amorphous SiO2 with 4.1 OH per nm², etch step (*O)SiF3 + CH3F(g) → *OCH3 + SiF4(g) (CH3F breaking the last Si-O back bond; once the site has reacted with 2 HF), at the Si that starts bonded to F at 1.56, F at 1.57, F at 1.57 and O at 1.60 Å, whose 1.60 Å bond breaks, 1.45 nm² cell; r2SCAN+rVV10 (remark: one patch of a glass that a learned potential made; one site of one small amorphous model; the surface is metastable, as it has a lower form); position of the slab's highest filled level prior to reaction, with the vacuum level set to zero -8.19 eV; lowest unoccupied level of the slab relative to the vacuum level before reaction -1.76 eV; change in outward dipole moment per cell from the initial surface to the transition state -0.17 e Å